La2FeN3 (C2/c, No. 15); r2SCAN; band gap pressure coefficient -17.8 meV/GPa; computed ∂E_g/∂(ln V) 2.15 eV; computed a_V (lowest direct gap) 3.09 eV; d(log moment)/d(log volume) 0.70; bulk modulus under hydrostatic loading 121 GPa
ZrP2O6F2 (P-3m1, No. 164); r²SCAN+rVV10; band gap pressure coefficient -22.7 meV/GPa; computed ∂E_g/∂(ln V) 0.37 eV; computed a_V (lowest direct gap) 0.37 eV; bulk modulus under hydrostatic loading 16.4 GPa